First-principles data

[transition-state theory on rev-vdW-DF2//r2SCAN+rVV10] amorphous Si3N4 with 4.3 NH2 and 4.3 NH per nm², reaction N-H* + MoCl5 → N-MoCl4* + HCl at a full inhibitor layer of acetic acid (bound by AcOH + NH2* → C2H3O2* + NH3; 4.3 per nm²), 1.16 nm² cell, gas at 10 Pa (remark: not checked against measurements; a higher saddle may lie on the way; from a constrained structure, not a true saddle; its edge-sharing tetrahedra may be unusually reactive; one patch of a glass that a learned potential made; the by-product is still bonded; the slab has a lower form; with estimated vibrations): log10 of the net rate per site in s⁻¹, ignoring competing reactions (250 °C) = -1.1, log10 of the net rate per site in s⁻¹, ignoring competing reactions (400 °C) = -1.3, log10 of the net rate per site in s⁻¹, ignoring competing reactions (550 °C) = -1.4
[transition-state theory on ωB97M-V//r2SCAN+rVV10] a-HfO₂ (6.7 OH/nm²), reaction O-H* + BuCHCH2 → O-(BuCHCH2·H)* (BuCHCH2 = 1-hexene), cell footprint 1.19 nm², gas pressure set to 10 Pa (remark: r2SCAN+rVV10 missed its lab check on sticking probabilities; includes a surface proton's move; one patch of a glass that a learned potential made; the product can fall back, so it assumes a further step that takes 1 s): log10 of the net rate per site in s⁻¹, ignoring competing reactions (150 °C) = -16.9, log10 of the net rate per site in s⁻¹, ignoring competing reactions (250 °C) = -14.1, log10 of the net rate per site in s⁻¹, ignoring competing reactions (350 °C) = -12.3, log10 of the net rate per site in s⁻¹, ignoring competing reactions (450 °C) = -12.1